Simulation summary

Within transition-state theory on r²SCAN+rVV10, the reaction BH2* + H* → BH* + H2(g) (elimination from an adsorbed fragment; the group's H leaves with the other site's H) at the two atoms of one dimer (Si-BH2 and Si-H) on otherwise H-covered Si(001)-2×1 (2.36 nm² cell) (remark: not checked against measurements) is found to have a lg(k/s⁻¹) at 400 °C of -6.6, a lg(k/s⁻¹) at 600 °C of -2.0, a lg(k/s⁻¹) at 800 °C of 0.8 and a lg(k/s⁻¹) at 1000 °C of 2.8.
The reaction O-SiH2(NEt2)* → O-SiH2(NHEt)* + CH2=CH2 (alkene elimination; following O-H* + SiH2(NEt2)2 → O-SiH2(NEt2)* + HNEt2; the grafted Si is bonded to one O of the surface) on hydroxylated (101) surface of α-cristobalite SiO2, 4.9 OH nm⁻², all single silanols (1.63 nm² slab cell) was studied in transition-state theory on RPBE//r²SCAN+rVV10 (remark: not checked against measurements), where its lg(k/s⁻¹) at 100 °C equals -12.9, its lg(k/s⁻¹) at 200 °C equals -7.4, its lg(k/s⁻¹) at 300 °C equals -3.9 and its lg(k/s⁻¹) at 400 °C equals -1.3.
The etch step (*Si)2GeCl2 → the surface without it + GeCl2(g) (GeCl2 leaving; once the site has reacted with 1 Cl2) on Si0.5Ge0.5(100)(2×1) with one Cl per dimer atom (starting geometry around one Ge atom: Ge-Cl bonds of 2.14 and 2.24 Å, Ge-Si bonds of 2.37 and 2.46 Å, in a cell of 1.22 nm²) was studied in transition-state theory on r²SCAN+rVV10 (remark: this method missed its lab check on barriers; a lower path may exist; includes the strain of a crowded layer; one random arrangement of the alloy), where its log10[k(25 °C)/s⁻¹] for crossing the barrier equals -10.0, its log10[k(250 °C)/s⁻¹] for crossing the barrier equals 0.1 and its log10[k(600 °C)/s⁻¹] for crossing the barrier equals 5.4.